zirconium vanadium molybdenum germanide (Zr₃VMo₂Ge₄) (space group Amm2) by DFT (PBEsol) → bulk modulus B 170 GPa
Al₇As₅Sb₂ (space group R3m), neutral As monovacancy (site 3 of 5), supercell size: 42 atoms by DFT (PBEsol) → total spin magnetic moment of the cell 0.957 μB, maximum local spin moment 0.058 μB
FeCo7Ni2 (space group P-1), Ru substituting for Co (next to 9 Co, 1 Fe and 2 Ni), 1 in 21 by DFT (r2SCAN) → DOS within ~0.4 eV of EF 0.860 states/eV per atom, spin polarization around the Fermi energy -67.64 %, total spin magnetic moment of the cell 50.62 μB, maximum local spin moment 2.995 μB
NbNiAl₂ intermetallic (space group I-4m2) by DFT (LDA) (remark: doubtful: it includes the strain energy of another functional's geometry) → formation enthalpy -0.26 eV per atom
calcium palladium germanide (CaPd₄Ge₂) (space group P4₂/mnm), (001) surface, slab thickness = 3.9 Å by DFT (r2SCAN) → E_surf 1.34 J m-2
GaAl₄N₂As₃ (11-20) surface (space group R3m), slab thickness = 5.5 Å by DFT (r2SCAN) (remark: doubtful: the cells may differ in a second way, such as a distortion that only some of them made, so their differences needn't come from the stated change) → E_surf 0.55 J m-2
Ag₂Cu₃ intermetallic (space group P4₂/m), neutral Ag monovacancy, silver-rich, 30 atoms/cell by DFT (r2SCAN) → defect formation enthalpy ΔHf 0.95 eV
Ni₃Al intermetallic (space group P6₃/mmc) by hybrid DFT (HSE06) → total magnetic moment per atom 0.35 μB/atom; vs measured: Ni3Al (L12, Pm-3m): saturation moment per atom = 0.0575 μB
Pb3Sn3SeTe5 (space group P2/m), neutral Pb vacancy (next to 2 Se and 4 Te), 24-atom cell, from the pure elements by hybrid DFT (HSE06) (remark: doubtful: it includes the strain energy of another functional's geometry) → defect formation enthalpy ΔHf 1.44 eV
Al2PAs (space group R3m), neutral Al-on-P antisite (site 2 of 4), 48-atom cell, from the pure elements by DFT (r2SCAN) → defect formation enthalpy ΔHf 4.56 eV
calcium platinum phosphide (CaPt₄P₂) (space group P4₂/mnm), neutral Pt monovacancy, supercell size: 28 atoms by hybrid DFT (HSE06) → DOS within ~0.4 eV of EF 0.348 states/eV per atom
Sc₃GeN (100) surface (space group P4/mbm), slab thickness = 6.1 Å by DFT (r2SCAN) → E_surf 1.41 J m-2
TaNbGa intermetallic (space group Fmm2) by WC (remark: doubtful: it includes the strain energy of another functional's geometry) → E_mix (ref. Nb₂Ga and Ta₂Ga, both I4/mmm) -0.381 meV per atom
MnCoNi6 (space group C2/m), neutral Co-on-Mn antisite, 32-atom cell by hybrid DFT (HSE06) (remark: doubtful: the cells may be in different spin or electronic states, so their differences needn't come from the stated change) → total spin magnetic moment of the cell 41.77 μB
thallium chromium selenide (TlCr₅Se₈) (space group C2/m), neutral interstitial Tl, 28-atom supercell, referenced to the pure elements by DFT (PBEsol) (remark: doubtful: it relaxed to a cell whose proportions differ from the given one's by over 8%) → defect formation enthalpy ΔHf 1.16 eV
V2Co3Ni (space group C2) by MACE-MPA-0 (machine-learned potential) → aggregate shear-wave velocity VS 3.047 km s⁻¹, θD^el 453.3 K
Cs₂HfBrI₅ (space group I4mm), S-on-Br substitution, 1 in every 4 substituted by PET-OMat-S (machine-learned potential) → ΔE_sub 1.60 eV
MgLa₂Zn₃Ga₄ intermetallic (space group C222) by DFT (r2SCAN) → length of lattice vector a 6.122 Å, lattice constant b 6.134 Å, c-axis lattice parameter 10.79 Å
Fe₂GeO₅ (001) surface (space group Cmcm), slab thickness = 14.2 Å by hybrid DFT (HSE06) → conduction band minimum below the vacuum level 5.99 eV
BrCl (space group Cmcm) by r²SCAN+D3(BJ) → electron band mass 1.41 m_0
magnesium cadmium zinc oxide (MgCd₂Zn₂O₅) (space group I-4m2), Cu-on-Zn substitution, 1 in every 10 substituted by hybrid DFT (HSE06) → calculated largest eigenvalue gap in the neighborhood of the Fermi level 1.814 eV, calculated electronic gap between occupied and empty levels 1.814 eV, total spin magnetic moment of the cell 1 μB, maximum local spin moment 0.772 μB
Ga₄AlAs₄Sb (space group R3m), neutral Ga monovacancy (site 1 of 4), 30-atom supercell, referenced to the pure elements by r²SCAN+rVV10 (remark: doubtful: it includes the strain energy of another functional's geometry) → defect formation enthalpy ΔHf 3.23 eV
Mg₂PdNi intermetallic (space group P4/mmm) by DFT (r2SCAN) → DOS within ~0.4 eV of EF 0.359 states/eV per atom
Ta₂Pt₂Se₅Te₃ (space group P3m1), P-on-Se substitution (site 5 of 5), 1 in every 20 substituted by r²SCAN+D3(BJ)-ATM → ΔE_sub 0.53 eV